LiAg₃HfTe₄ in P4̄3m, cubic | r²SCAN (remark: without LO-TO splitting) | highest Γ-point phonon frequency: 221 cm^-1
AlMo₅ in Cmmm, orthorhombic | SevenNet-l3i5 (machine-learned potential) (remark: without LO-TO splitting) | highest Γ-point phonon frequency: 299 cm^-1
Mn₄FeGe in Cmmm, orthorhombic | PBEsol (remark: doubtful; without LO-TO splitting) | highest Γ-point phonon frequency: 303 cm^-1
HfZrIr2Co2In2 in P-4m2 | SevenNet-0 (machine-learned potential) (remark: without LO-TO splitting) | highest Γ-point phonon frequency: 188 cm^-1
KBaSrO₆At in F4̄3m, cubic | r²SCAN (remark: without LO-TO splitting) | highest Γ-point phonon frequency: 714 cm^-1
CsIn₄I₅ in R3̄m, rhombohedral | WC (remark: without LO-TO splitting) | highest Γ-point phonon frequency: 101 cm^-1
InGa₅BSb₇ in R3m, rhombohedral | PET-OMAD-S (machine-learned potential) (remark: without LO-TO splitting) | highest Γ-point phonon frequency: 528 cm^-1
In₄Al₃N₂As₅ in R3m, rhombohedral | PET-MAD-S 1.6 (machine-learned potential) (remark: without LO-TO splitting) | highest Γ-point phonon frequency: 713 cm^-1